HSE06 gives Ni6O7 (space group P1) a volume of 9 Å³ per atom.

r²SCAN+rVV10 gives Bi2LaMg2 (space group P-3m1) a volume of 30 Å³ per atom.

r2SCAN predicts that CaO3Sn2 (space group Pnma) has a volume of 18 Å³ per atom.

r²SCAN+D4 predicts that Lu2CI2 (space group R-3m) has a volume of 26 Å³ per atom.